Calculated properties

- (100)-oriented ordered InAs0.75P0.25 surface [P-43m], outermost layer a half-occupied layer of As, subsurface 2 In, from the bulk band edges: hybrid DFT (HSE06) conduction band minimum below the vacuum level 4.66 eV
- LiBa2Cu3O6 (lithium barium copper oxide) [Fmmm], (001) surface plane, outermost layer 2 Ba, subsurface 2 O, from the bulk band edges: hybrid DFT (HSE06) (remark: The ionisation energy lies outside the usual range, so it may be wrong) conduction band minimum below the vacuum level -0.73 eV
- La2ZnO4 (lanthanum zinc oxide) [C2/m], (010) surface plane, outermost layer La2ZnO4, subsurface La2ZnO4, from the bulk band edges: hybrid DFT (HSE06) conduction band minimum below the vacuum level 0.57 eV
- Ba2PdO3 (barium palladium oxide) [Immm], (110) surface plane, outermost layer a half-occupied layer of O, subsurface Ba2PdO2, from the bulk band edges: DFT (r2SCAN) conduction band minimum below the vacuum level 3.30 eV
- (100)-oriented C4H3KN2O4 surface [C2/c], outermost layer 4 N, subsurface OH, from the bulk band edges: r2SCAN+rVV10 conduction band minimum below the vacuum level 3.34 eV
- TlAgSe [Pnma], (100) surface, ending in half a plane of Tl over AgSe, AgSe and 2 Tl, from the bulk band edges: hybrid DFT (HSE06) conduction band minimum below the vacuum level 3.16 eV
- (101)-oriented ordered AgIn0.5Ga0.5S2 surface [I-4], outermost layer S, subsurface Ga, from the bulk band edges: hybrid DFT (HSE06) conduction band minimum below the vacuum level 4.72 eV
- LaY15O24 (lanthanum yttrium oxide) [C2], (011) surface plane, outermost layer 3 O, subsurface 6 O, from the bulk band edges: DFT (r2SCAN) conduction band minimum below the vacuum level 1.48 eV